Calculated properties

* bare monoclinic HfO$_2$($\bar{1}$11) substrate, ordered monolayer of the carboxylic acid C12H22O2 (R-COOH → RCOO* + H*, R = undec-10-enyl, H* on a surface anion), 4.58 molecules per nm², 2 per cell: rev-vdW-DF2 (remark: this kind of calculation missed its lab check; such tilts were far too large) average tilt of the tails away from the perpendicular to the surface 43 °
* bare Cu(100) surface, ordered monolayer of the phosphonic acid C8H19O3P (R-PO(OH)2 → RPO3* + H2, R = octyl), 4.51 molecules per nm², 2 per cell: rev-vdW-DF2 (remark: this kind of calculation missed its lab check; such tilts were far too large) average tilt of the tails away from the perpendicular to the surface 36 °
* clean TiN(100), ordered monolayer of the thiol C12H26S (R-SH → RS* + ½ H2, R = dodecyl), 3.2 molecules per nm², 2 per cell: rev-vdW-DF2 (remark: this kind of calculation missed its lab check; such tilts were far too large) average tilt of the tails away from the perpendicular to the surface 56.5 °
* α-cristobalite SiO$_2$(101) slab with a single-silanol surface coverage of 4.9 per nm², ordered monolayer of the silanetriol C12H28O3Si (O-H* + R-Si(OH)3 → O-Si(OH)2R* + H2O, R = dodecyl), 4.9 molecules per nm², 2 per cell: rev-vdW-DF2 (remark: this kind of calculation missed its lab check; such tilts were far too large; the silanes aren't cross-linked) average tilt of the tails away from the perpendicular to the surface 30.5 °